With rSCAN, we obtain for FeGaSi (F-43m) (remark: doubtful: a missing or small moment may come from starting with too little spin, or none) a volume of 14 Å³/atom. Calculations on AgBrCl (P2/m) with HSE06+D3(BJ) yield a volume of 25 Å³/atom. Calculations on the lithium silver sulfide LiAgS (Cmme) with SCAN yield a volume of 19 Å³/atom. Calculations on B2PSb (R3m) (at 4 GPa) with PET-OMAD-S (machine-learned potential) yield a volume of 14 Å³/atom. With PBEsol, we obtain for the barium titanium tin selenide Ba2TiSnSe6 (Fm-3m) a volume of 27 Å³/atom. Calculations on TiSi3C4 (P3m1) (at 2.5 GPa) with PET-OMAD-S (machine-learned potential) yield a volume of 11 Å³/atom. Calculations on the hafnium niobium titanium nitride HfNbTi2N2 (Pm) with HSE06 yield a volume of 13 Å³/atom. Calculations on BaAgAuGa2 (Imm2) with PBEsol yield a volume of 22 Å³/atom.